Calculated properties

Mn₂FeIn in P4/mmm by PBEsol+SOC => magnetic moment per atom 1.79 μ_B/atom
BaAu3Si in R3m by AM05 => formation energy -0.53 eV per atom
Cs₄AuCuAs₂ in C2/m, uniaxial [100] strain of +1.5%, laterally clamped by r2SCAN meta-GGA => computed band gap Eg 1.14 eV
TaPdCu₄ in F4̄3m by EAM (force field) => polycrystalline P-wave velocity 4.416 km s⁻¹, transverse elastic wave velocity in the polycrystal 2.261 km s⁻¹, θD from elastic constants 319.5 K
silver perrhenate in I4̄ by MACE-MPA-0 (machine-learned potential) => bulk elastic modulus 12 GPa [expt.: AgReO4 (I41/a): bulk modulus = 31 GPa]
In₃Al₂NSb₄ in Imm2 by SevenNet-l3i5 (machine-learned potential) => average volume per atom 28.9 Å³/atom
1T-TiS2 in P-3m1, +2% uniaxial strain along [11-20], other dimensions held by r2SCAN+D3(BJ) => energy difference ΔE with respect to the unstrained lattice 3.584 meV per atom, applied uniaxial stress (σ > 0 for tension) 2.990 GPa
Hf₂Pd₃Ag in P4mm, uniaxial [001] strain of +1%, laterally clamped by HSE06 hybrid DFT => computed band gap Eg 0.00 eV
Nb₂Ag in P4/nmm by MACE-MPA-0 (machine-learned potential) (remark: without LO-TO splitting) => highest Γ-point phonon frequency 201 cm^-1
Zn3CdAl2P2N8 in P1 by HSE06 hybrid DFT => average volume per atom 10.8 Å³/atom
YGaCO in R-3m, on the lattice of YAlCO by HSE06 hybrid DFT => computed band gap Eg 1.66 eV
Rb₄PdPtH₄ in Cmmm by DFT (PBEsol) => electron band mass 0.32 mₑ
SrAgLaIn in P4mm, at the lattice parameters of SrMgLaIn by DFT (PBEsol) => bulk resistivity × MFP, c direction 39.45 10⁻¹⁶ Ω m²
CaCrMnP₂ in I4̄m2, ε_biax = -3% in the (100) plane by r2SCAN meta-GGA => DOS near EF (about ±0.2 eV) 0.533 states/eV per atom, spin polarization around the Fermi energy -28.12 %, largest single-site spin moment (m_max) 2.537 μ_B
MgZn₃O₂S₂ in Pmm2 by DFT (PBEsol) => computed band gap Eg 1.11 eV
AuN₂Te in P1̄ by BEEF-vdW => average volume per atom 30.0 Å³/atom